Calculated properties

* amorphous 3:2:1 indium-gallium-zinc oxide, O atom (bonded to 2 In and 2 Ga; 2.59 Å from the defect) at an O vacancy holding one H (charge +1; as H on metal; the missing O was bonded to 2 In, 1 Ga and 1 Zn; nearest metals Ga at 1.8 Å, Zn at 2.1 Å, In at 2.2 Å, In at 2.5 Å and In at 3.4 Å): DFT (r2SCAN) (remark: not checked against measurements; a learned potential made the glass; without the cell's charged background, about 0.2 eV higher per unit of positive charge; with the core hole its sign may differ) initial-state O 1s binding-energy shift (relative to its element's mean in the defect-free film) 0.16 eV, initial-state O 1s binding-energy shift (relative to the same atom without the defect) 0.30 eV
* gaseous Mn(OH)(hfac), name: (hexafluoroacetylacetonato)(hydroxo)manganese: ωB97X-D3(BJ) shortest Mn-O distance (center to ligand) 1.836 Å, longest Mn-O distance (center to ligand) 2.055 Å, smallest O-Mn-O angle 87 degrees, largest O-Mn-O angle 141 degrees
* clean rhodium (111) surface, ordered monolayer of the thiol C2H6S (R-SH → RS* + ½ H2, R = ethyl), coverage 4.02 molecules nm⁻², 1 per surface cell: optB88-vdW on rev-vdW-DF2 geometries (remark: this kind of calculation missed its lab check; such changes were mostly too negative; noisy by about 0.05 eV) change in work function on coating -1.58 eV
* GeO2(110) (rutile, initially clean) following 1:2 O-to-Br exchange of 2.8 O/nm², in-plane supercell area: 1.07 nm2: r2SCAN+rVV10 (remark: sensitive to the slab's thickness) highest occupied level of the slab's upper half (relative to vacuum) -7.07 eV, lowest unoccupied level of the slab's upper half (relative to vacuum) -5.00 eV